Calculated properties

compound & case & theory & remark & initial-state O 1s binding-energy shift (relative to its element's mean in the defect-free film) [eV] & initial-state O 1s binding-energy shift (relative to the same atom without the defect) [eV] \\
\hline
amorphous InGaZnO4 of low density (5.24 g/cm³) & O atom (bonded to 1 In and 2 Ga; to 2 In, 1 Ga and 1 Zn without the defect; 2.85 Å from the defect) at an O vacancy holding two H (charge +2; as one H on metal and a hydroxyl; the missing O was bonded to 2 In and 2 Zn; nearest metals Zn at 1.9 Å, Zn at 2.0 Å, In at 2.3 Å, In at 2.7 Å and Ga at 3.5 Å) & r2SCAN meta-GGA & not checked against measurements; a learned potential made the glass; without the cell's charged background, about 0.2 eV higher per unit of positive charge; with the core hole its sign may differ & 0.41 & 0.91 \\